cadmium telluride by bond-order (force field) => bulk modulus K 37 GPa [lab value: bulk modulus = 42 GPa (zincblende)]